DFT results

a (010)-oriented WMo2Ge6 surface [Immm] (16.4 Å thick film) was studied in MS1, where its DOS within ~0.2 eV of E_F equals 0.471 states/eV per atom.
Within r²SCAN+D3(BJ), a substitutional Mo impurity at the P site (Mo_{P}) in PNF2 [Cmc2_1] (substitution level 1/8) (remark: doubtful) is found to have a max. atomic spin moment m_s of 0.535 Bohr magnetons.
Within r²SCAN+rVV10, the (010) surface of wolframite-type GaTaO4 [P2/c] (16.7 Å film) is found to have a VBM depth below vacuum of 7.94 eV.
Within MACE-MPA-0 (machine-learned potential), a neutral H interstitial defect (H_{i}) in Ge3Si5 [P-4m2] (germanium-rich, 32 atoms/cell) is found to have a formation energy of 0.94 eV.
Within r2SCAN meta-GGA, a (001)-oriented Au8ZnAl2 surface [P-1] (19.8 Å thick film) (remark: doubtful: the cells may differ in a second way, such as a distortion that only some of them made, so their differences needn't come from the stated change) is found to have a DOS within ~0.2 eV of E_F of 0.290 states/eV per atom.
L21 FeCo2Ga was studied in HSE06 hybrid DFT, where its DOS within ~0.4 eV of E_F equals 0.512 states/eV per atom, its spin polarization ratio near the Fermi energy equals -49.85 % and its max. atomic spin moment m_s equals 3.166 Bohr magnetons.
Within r2SCAN meta-GGA, Cu2GeTe3 [Cm] is found to have a mean atomic volume of 26.8 Å3/atom.
Within HSE06 hybrid DFT, a (010)-oriented Au3GaSn surface [P2_1/m] (8.4 Å thick film) is found to have a theoretical band-gap energy of 0.00 eV.
K2MgCoH6 [P-3] was studied in PBEsol+SOC, where its DOS within ~0.4 eV of E_F equals 0.279 states/eV per atom.
Within HSEsol, wolframite-type InTaO4 is found to have a theoretical band-gap energy of 5.22 eV.
A substitutional Ti impurity at the Cd site (Ti_{Cd}) in Cu2CdGeTe4 [I-42m] (substitution level 1/5) was studied in r2SCAN meta-GGA, where its lattice parameter a equals 6.168 Å, its lattice constant c equals 12.06 Å and its relative variation of the volume per atom equals 0.065 %.
Within HSE06 hybrid DFT, RbKMoCl4Br2 [C2] is found to have a theoretical band-gap energy of 1.37 eV.
Within DD-r²SCANH, a neutral Ge vacancy (site 2 of 2) in ScGe2TaO8 [I-4] (24-atom cell) is found to have a theoretical largest spacing between adjacent energy levels near the Fermi level of 3.480 eV, a theoretical gap between the highest occupied and lowest unoccupied levels of 3.480 eV, a cell spin magnetic moment of 4 Bohr magnetons and a max. atomic spin moment m_s of 0.856 Bohr magnetons.
Within HSE06 hybrid DFT, the (010) surface of NiCuAl [Cmcm] (11.7 Å film) is found to have a theoretical band-gap energy of 0.00 eV.
A neutral Al-on-Ga antisite in Pd4GaAl3 [R3] (32-atom cell) was studied in vdW-DF3-opt2, where its DOS within ~0.4 eV of E_F equals 0.276 states/eV per atom.
Within r²SCAN+SOC, a substitutional La impurity at the Sr site (La_{Sr}) in Sr2Ag4GaSn3 [C222] (substitution level 1/6) (remark: doubtful: it includes the strain energy of another functional's geometry) is found to have a substitutional energy of -0.59 eV.